Simulation summary

PBEsol on HSE06 geometries gives Sn on La's site in hexagonal La2O3 [P-3m1] (charge 0, spin 1/2, about C3v symmetry, nucleus: La with 7 O at 2.38 to 2.76 Å, 5.33 Å from the atom with the most spin, mean of 3 alike) (remark: this charge is never the stable one; the isotropic part lacks core polarization) an A_iso(¹³⁹La) of 12.1 MHz and an anisotropic HF constant b of ¹³⁹La (defined by A∥ = a + 2b) of 0.25 MHz.